Silver replacing nickel in B19′ NiTi (12.5% Ag-doped, under -1.5% (010) epitaxial strain) was studied in DFT-r2SCAN, where its density of states within about 0.4 eV of the Fermi level equals 0.830 states/eV per atom.

Within rev-vdW-DF2, trigonal Pt3TeSe5 (P3m1, No. 156) is found to have a density of states within about 0.4 eV of the Fermi level of 0.289 states/eV per atom.

Ga substituting for Si in WGeSi (C2/m) (1 in 12) was studied in DFT-r2SCAN, where its density of states within about 0.4 eV of the Fermi level equals 0.167 states/eV per atom.

orthorhombic HfTa2Nb2C5 (Imm2, No. 44) was studied in PW91, where its density of states within about 0.4 eV of the Fermi level equals 0.315 states/eV per atom.

Hafnium replacing zirconium in C15 ZrNi2 (substituted fraction x = 1/8) was studied in DFT-PBE, where its density of states within about 0.4 eV of the Fermi level equals 1.034 states/eV per atom.

Bismuth replacing copper in a sheet of copper monoxide (with 12.5% bismuth) was studied in DFT-PBEsol (remark: doubtful), where its density of states within about 0.4 eV of the Fermi level equals 0.352 states/eV per atom.

Within LAK, Heusler LuCu2In (Fm-3m) is found to have a density of states within about 0.4 eV of the Fermi level of 0.317 states/eV per atom.

cubic Ta6GeSi (Pm-3, No. 200) was studied in DFT-r2SCAN, where its density of states within about 0.4 eV of the Fermi level equals 0.878 states/eV per atom.

Within LAK, monoclinic Pd2IrNiSi8 (P2/m, No. 10) is found to have a density of states within about 0.4 eV of the Fermi level of 0.201 states/eV per atom.

Neutral copper on the sulfur site (next to 3 Ag and 1 As) in orthorhombic AgCuAs2S2 (Pmn21, No. 31) (24 atoms/cell) was studied in DFT-PBE, where its density of states within about 0.4 eV of the Fermi level equals 0.176 states/eV per atom.

Within DFT-PBE, selenium replacing phosphorus in monoclinic Cs2TiPS (P2/m, No. 10) (substituted fraction x = 1/5) is found to have a density of states within about 0.4 eV of the Fermi level of 0.684 states/eV per atom and a largest spin moment on one atom of 1.111 μB.

monoclinic Ir2PtPd2Ni3Si4 (Pm, No. 6) was studied in DFT-r2SCAN, where its density of states within about 0.4 eV of the Fermi level equals 0.324 states/eV per atom.

Within DFT-PBE, a neutral F interstitial in BaCaGa4P4 (P-3m1) (30-atom cell) is found to have a density of states within about 0.4 eV of the Fermi level of 0.107 states/eV per atom.

Within DFT-r2SCAN, cubic MnCo (Pm-3m, No. 221) is found to have a density of states within about 0.4 eV of the Fermi level of 0.760 states/eV per atom, a spin polarisation near the Fermi level of 69.00 % and a largest spin moment on one atom of 3.095 μB.

Within DFT-PBEsol, vanadium replacing manganese in hexagonal manganese diboride (P6/mmm, No. 191) (substituted fraction x = 1/8) is found to have a density of states within about 0.4 eV of the Fermi level of 0.344 states/eV per atom, a spin polarisation near the Fermi level of -21.58 %, a net spin moment of the cell of 1.46 μB and a largest spin moment on one atom of 2.098 μB.

Within DFT-r2SCAN, TiTa2MoSi8 (Pmm2) is found to have a density of states within about 0.4 eV of the Fermi level of 0.415 states/eV per atom.

The (100) surface plane of vanadium(IV) oxide(B) (C2/m, No. 12) (11.5 Å slab) was studied in DFT-PBE, where its density of states within about 0.4 eV of the Fermi level equals 0.414 states/eV per atom, its spin polarisation near the Fermi level equals 80.84 % and its largest spin moment on one atom equals 1.062 μB.

Within DFT-PBE, neutral platinum on the silicon site in tetragonal PtPdSi (I-4m2, No. 119) (24 atoms/cell) is found to have a density of states within about 0.4 eV of the Fermi level of 0.416 states/eV per atom.

Within DFT-PBEsol, vanadium replacing molybdenum (site 2 of 3) in a sheet of TaMo3Se8 (substituted fraction x = 1/9) is found to have a density of states within about 0.4 eV of the Fermi level of 0.461 states/eV per atom.

Within DFT-r2SCAN, the neutral zirconium vacancy in trigonal Zr2TaC3 (P-3m1, No. 164) (24 atoms/cell) is found to have a density of states within about 0.4 eV of the Fermi level of 0.268 states/eV per atom.

Within DFT-PBEsol, a neutral Ru vacancy in RuNiAl2 (P4/mmm) (32-atom cell) is found to have a density of states within about 0.4 eV of the Fermi level of 0.418 states/eV per atom.

Tungsten replacing hafnium in tetragonal hafnium(II) hydride (substituted fraction x = 1/16) was studied in DFT (LDA), where its density of states within about 0.4 eV of the Fermi level equals 0.262 states/eV per atom.

Neutral tellurium on the titanium site in trigonal TiSTe (P3m1, No. 156) (27 atoms/cell) was studied in PBE+D3(BJ), where its density of states within about 0.4 eV of the Fermi level equals 0.447 states/eV per atom.

TaNi2 (I4/mmm) was studied in DFT-PBEsol, where its density of states within about 0.4 eV of the Fermi level equals 0.486 states/eV per atom.

monoclinic Sb4P3Cl3 (Pm, No. 6) was studied in DFT (LDA), where its density of states within about 0.4 eV of the Fermi level equals 0.184 states/eV per atom.

Within rev-vdW-DF2, orthorhombic Ru3Pt (Pmm2, No. 25) is found to have a density of states within about 0.4 eV of the Fermi level of 1.106 states/eV per atom.

C15 HfW2 was studied in DFT-PBE, where its density of states within about 0.4 eV of the Fermi level equals 0.460 states/eV per atom.

trigonal WNbSe2Te2 (P3m1, No. 156) was studied in PBE+rVV10L, where its density of states within about 0.4 eV of the Fermi level equals 0.470 states/eV per atom.

Within GFN1-xTB (tight binding), a neutral Si vacancy (site 3 of 4) in GeSi4C4Sn (P3m1) (30-atom cell) is found to have a density of states within about 0.4 eV of the Fermi level of 0.275 states/eV per atom.

Within DFT-PBE, orthorhombic Ti2Pt2AlAs (Pmn21, No. 31) (remark: doubtful: the average over energy may be far from the value at the Fermi level itself, and can even change the other way) is found to have a density of states within about 0.4 eV of the Fermi level of 0.561 states/eV per atom.

Within DFT-PBEsol, germanium replacing phosphorus in tetragonal Li2GaPTe (P4/mmm, No. 123) (substituted fraction x = 1/5) (remark: doubtful) is found to have a density of states within about 0.4 eV of the Fermi level of 0.241 states/eV per atom.

The neutral vanadium vacancy (next to 6 N) in trigonal V3CN2 (P-3m1, No. 164) (24 atoms/cell) was studied in DFT-PBEsol, where its density of states within about 0.4 eV of the Fermi level equals 0.646 states/eV per atom.